Simulation summary

According to ωB97X-D3(BJ), the reaction of TaF4I with HI to form TaF3I2 and HF in the gas phase has a newly formed Ta–I bond distance in product 1 of 2.61 Å, a Mayer's bond order for the new tantalum-iodine bond in the first-listed product of 1.22, a Hirshfeld partial charge on the Ta atom of the first product of 0.70 e, a length of the new hydrogen–fluorine bond in the second reaction product of 0.93 Å and a Mayer bond order of the new H-F bond in the second product of 0.97. At the r2SCAN meta-GGA level, cleavage through a sheet of P on Ge sites in the (111) plane of Ge in Fd-3m (1.79 P per nm² or 1 per 4 primitive cells of the plane, neutral cell, cut between atomic planes 2.46 Å apart) shows a rigid decohesion energy at an opening of 2.2 Å of 1.964 J m-2 and a decohesion energy for complete rigid separation of 2.072 J m-2. According to HSE06 hybrid DFT, the Si_Hf–Al_Hf complex in ordered Hf0.5Zr0.5O2 in Pc, no. 7 (polar orthorhombic phase, Hf and Zr in alternate (001) planes, charge 0, spin 1/2, about C1 symmetry, nucleus: Al with 6 O at 1.83 to 2.08 Å, part of the defect, 1.83 Å from the atom with the most spin) (remark: a lower, rearranged state exists; the isotropic part lacks core polarization) has a smallest-magnitude principal component of A(²⁷Al) of -27.1 MHz, an intermediate-magnitude principal value of the ²⁷Al hyperfine tensor of -31.2 MHz and a principal ²⁷Al hyperfine coupling of largest magnitude of -31.4 MHz. At the r2SCAN meta-GGA level, Mg replacing Si at the (211) twin in C11b-structured WSi2 (substituting on the most open Si site, one solute atom per 0.85 nm²) (remark: not checked against measurements) shows a segregation energy from substitutional solution in the WSi2 bulk (negative when the solute is bound) of -1.20 eV. According to binary-encounter-Bethe (BEB) theory on G0W0 levels//ωB97X-D3(BJ), gaseous SiF3(Me-amd) (name: (N,N'-dimethylacetamidinato)trifluorosilane) (remark: not checked against measurements) has an electron energy at the peak of the ionisation cross section of 89 eV. According to a collision-limit estimate on r2SCAN-D4//PBE0-D3(BJ) with Lindemann falloff, the gas-phase reaction CoH(PF3)4 → CoH(PF3)3 + PF3 (remark: not checked against measurements) has a log10 of the upper limit to the rate constant in s⁻¹ at 300 °C in 100 Pa of N2 of 0.6. At the r2SCAN on HSE06 geometries level, Ir_Al in α-Al2O3 in R-3c, no. 167 (charge -3, spin 1/2, about C1 symmetry, nucleus: O with 4 Al at 1.84 to 2.02 Å, 2.76 Å from the atom with the most spin) (remark: this charge is never the stable one) shows a ¹⁷O C_Q of 2.19 MHz and an integrated spin magnetization in the atom's Voronoi volume of 0.082 electrons. At the r2SCAN meta-GGA level, an O atom (bonded to 2 In and 2 Ga; 3.70 Å from the defect) at interstitial H (charge -1; as a hydroxyl; nearest metals Ga at 2.4 Å, Ga at 2.5 Å, Ga at 2.6 Å, Ga at 2.6 Å and In at 2.8 Å) in amorphous In-Ga-O with In:Ga = 1:2 (remark: not checked against measurements; a learned potential made the glass; metals trap two of the electrons, and in HSE06 such forms are almost never as stable as charge +1; includes a lasting rearrangement of the glass; without the cell's charged background, about 0.2 eV higher per unit of positive charge; with the core hole its sign may differ) shows an initial-state O 1s core-level binding energy shift relative to the O average in the defect-free film of 0.32 eV and a change in the atom's initial-state O 1s binding energy on introducing the defect of -0.02 eV. At the rev-vdW-DF2 on r2SCAN+rVV10 geometries level, the reaction Zr-O + H2 → Zr-H + H-O of one molecule with one Zr-O bond in amorphous Zr2Al2O7 (at one 2 Å bond picked for a low product, with the attacked Zr bonded to 6 O, and the leaving O to 3 Zr at angles of 103° and 126° to the bond) (remark: not checked against measurements; a learned potential made the glass; other bonds change too; the search is unsure in glasses with a metal) shows an E(pre-reaction complex) − E(empty glass) − E(free molecule) of 0.72 eV. At the r2SCAN meta-GGA level, an O atom (bonded to 2 Ga and 1 Zn; 3.35 Å from the defect) at interstitial H (charge -1; as H on metal; nearest metals Zn at 1.7 Å, Ga at 2.0 Å, In at 2.2 Å, In at 2.3 Å and Zn at 2.9 Å) in amorphous In-Ga-Zn oxide (In:Ga:Zn = 2:3:1) (remark: such values missed their lab check; a learned potential made the glass; usually not the lowest form at this charge) shows a ¹⁷O C_Q of 4.68 MHz and an EFG tensor asymmetry of 0.88. According to ωB97X-D3(BJ), the product complex of the gas-phase protolysis TiH2I2 + H2 → TiH3I + HI (singlet) has a ΔS(298 K, 1 bar) relative to separated reactants of -102.2 J/(mol K) and an overall charge on the first reactant's atoms by Hirshfeld (stockholder) partitioning of 0.06 e. At the HISS level, Cu_Ga in zincblende GaP (net spin 2 μB at charge 0 and 1 μB at charge -1) shows a mass-weighted atomic displacement between the relaxed 0 and -1 charge states of 1.70 amu^½ Å and a maximum atomic displacement between charge states 0 and -1 of 0.07 Å. At the transition-state theory on rev-vdW-DF2//r2SCAN+rVV10 level, the reaction O-SiH3* + AcOH → O-SiH2(OAc)* + H2 (co-reactant's ligand exchange; following O-H* + SiH3(NiPr2) → O-SiH3* + HNiPr2; the grafted Si is bonded to one O of the surface) on α-cristobalite SiO2(101) with a single-silanol density of 4.9 nm⁻² (1.63 nm² cell) (remark: r2SCAN+rVV10 missed its lab check on barriers) shows a log10 k for the surface reaction of the adsorbed reactant (k in s⁻¹, 300 °C) of 2.5 and a log10 k for the surface reaction of the adsorbed reactant (k in s⁻¹, 400 °C) of 3.8. At the harmonic transition-state theory on RPBE//rev-vdW-DF2 level, chlorine loss from adsorbed Si2Cl6 (Si2Cl6* → SiCl2SiCl3* + Cl*) on the Mo/Si-terminated (110) slab of tetragonal MoSi2 (remark: the barrier may be too low, as DFT didn't follow the whole path; it probably has a faster way to split) shows a log10 of the forward rate constant in s⁻¹ at 200 °C of 11.8, a log10 of the forward rate constant in s⁻¹ at 300 °C of 11.9, a log10 of the forward rate constant in s⁻¹ at 400 °C of 12.0, a 300 °C reverse rate constant per site at unit coverages, log10(k/s⁻¹) of 2.2 and a log10 of the reaction probability per gas-surface collision at 300 °C of -5.5. At the HSE06 (partly with r2SCAN force constants) + T-matrix and Boltzmann transport level, Ce on Ga's site in ZnInGaO4 in R3m (ordered model, charge +1, no free-carrier scattering, 1e20 defects/cm³, averaged over directions) (remark: the same calculation in r2SCAN missed its lab check on dopants that give free carriers; the defect's scattering is probably a little low; the real, disordered material conducts heat much less well) shows a phononic thermal conductivity k_ph at 200 K of 31.3 W m-1 K-1, a phononic thermal conductivity k_ph at 400 K of 14.4 W m-1 K-1 and a phononic thermal conductivity k_ph at 600 K of 9.45 W m-1 K-1. According to r2SCAN+rVV10, an O vacancy near the interface of SiO2 on Ge(001) (0.5 Å into the amorphous SiO2 from interface 1, total charge 0, reaction: Si-Ge + H2 → Si-H + H-Ge) (remark: one path at one site in one model; an end point may not be fully relaxed; may include a change elsewhere in the stack; not checked against measurements) has a final-state energy relative to the isolated neutral site and gas-phase H2 of 0.17 eV.